Computed values

According to r²SCAN, Ru3Hf2Sc (P4/mmm, tetragonal) has a ⟨V_Bader⟩(Sc) of 10.1 Å³, a ⟨V_Bader⟩(Hf) of 12.8 Å³ and a ⟨V_Bader⟩(Ru) of 21.5 Å³.
According to r²SCAN, Pt8La3Ge3 (C2/m, monoclinic) has a ⟨V_Bader⟩(La) of 19.7 Å³, a ⟨V_Bader⟩(Pt) of 21.4 Å³ and a ⟨V_Bader⟩(Ge) of 14.3 Å³.
According to r2SCAN+rVV10, Bi4SnIn4 (I4/m, tetragonal) has a ⟨V_Bader⟩(In) of 25.3 Å³, a ⟨V_Bader⟩(Sn) of 28.0 Å³ and a ⟨V_Bader⟩(Bi) of 32.2 Å³.
At the r2SCAN+rVV10 level, RhTe6Br3 (R-3c) shows a ⟨V_Bader⟩(Rh) of 17.6 Å³, a ⟨V_Bader⟩(Te) of 30.8 Å³ and a ⟨V_Bader⟩(Br) of 35.5 Å³.
At the r²SCAN level, AlCr3 (Immm, orthorhombic) shows a ⟨V_Bader⟩(Cr) of 13.9 Å³ and a ⟨V_Bader⟩(Al) of 11.5 Å³.
At the r²SCAN level, Pt3Pd4Ti (Immm, orthorhombic) shows a ⟨V_Bader⟩(Ti) of 8.8 Å³, a ⟨V_Bader⟩(Pd) of 14.9 Å³ and a ⟨V_Bader⟩(Pt) of 17.2 Å³.
According to r²SCAN, Li4GeSiO6 (C2, monoclinic) has a ⟨V_Bader⟩(Li) of 2.8 Å³, a ⟨V_Bader⟩(Ge) of 6.0 Å³, a ⟨V_Bader⟩(Si) of 2.6 Å³ and a ⟨V_Bader⟩(O) of 12.6 Å³.
At the r²SCAN level, Ca2BiInO6 (R-3) shows a ⟨V_Bader⟩(Ca) of 12.4 Å³, a ⟨V_Bader⟩(Bi) of 12.3 Å³, a ⟨V_Bader⟩(In) of 11.7 Å³ and a ⟨V_Bader⟩(O) of 14.6 Å³.
According to r²SCAN, GaCo5Sc2Si2 (P4/mbm, tetragonal) has a ⟨V_Bader⟩(Sc) of 10.2 Å³, a ⟨V_Bader⟩(Co) of 14.5 Å³, a ⟨V_Bader⟩(Ga) of 14.5 Å³ and a ⟨V_Bader⟩(Si) of 12.1 Å³.
At the r²SCAN level, CaSc2Pd4Zn (R-3m) shows a ⟨V_Bader⟩(Ca) of 12.7 Å³, a ⟨V_Bader⟩(Sc) of 11.0 Å³, a ⟨V_Bader⟩(Pd) of 23.8 Å³ and a ⟨V_Bader⟩(Zn) of 13.4 Å³.
At the r²SCAN level, Ga6RhSr2 (P-3m1, trigonal) shows a ⟨V_Bader⟩(Sr) of 18.3 Å³, a ⟨V_Bader⟩(Rh) of 23.1 Å³ and a ⟨V_Bader⟩(Ga) of 20.5 Å³.
According to r²SCAN, Y8NSe3S4 (R-3m, rhombohedral) has a ⟨V_Bader⟩(Y) of 15.5 Å³, a ⟨V_Bader⟩(N) of 18.9 Å³, a ⟨V_Bader⟩(Se) of 30.0 Å³ and a ⟨V_Bader⟩(S) of 27.6 Å³.